Simulation summary

| crystal | functional | remark | wetting energy per atom for monolayer 1 (relative to unstrained bulk metal, negative if wetting is favorable) [eV] | energy change per atom on transferring metal from its unstrained bulk to monolayer 2 [eV] | energy change per atom on transferring metal from its unstrained bulk to monolayer 3 [eV] | formation energy of the first monolayer per unit area, from the bulk metal and the bare substrate [J m-2] | E_buried − E_overlayer per film atom, for the first monolayer under the top substrate layer [eV] |
|---|---|---|---|---|---|---|---|
| pseudomorphic V on Pt(111) | rev-vdW-DF2 | the same calculation in r2SCAN+rVV10 missed its lab check on wetting | 0.01 | -0.20 | 0.07 | 0.03 | -1.47 |